## α-cristobalite SiO2(101) with 4.9 single silanols per nm², band of the antisymmetric C-H stretch of CH3 bonded to C (6 modes per cell) at the reacting site after the step O-HfCl3* + tBuOH → O-HfCl2(OtBu)* + HCl (earlier: HfCl4 binds at O-H and loses Cl as HCl), 1.6 nm² cell
rev-vdW-DF2 results
remark: such values missed their lab check in r2SCAN+rVV10; the product may have lower forms
harmonic vibrational frequency (intensity-weighted average): 3018 cm^-1